formula	symmetry	functional	alloy formation enthalpy from the Immm parent compounds BaMg2S3 and BaMg2Te3 [meV atom⁻¹]
BaMg2TeS2	Immm	DFT-r2SCAN	13.69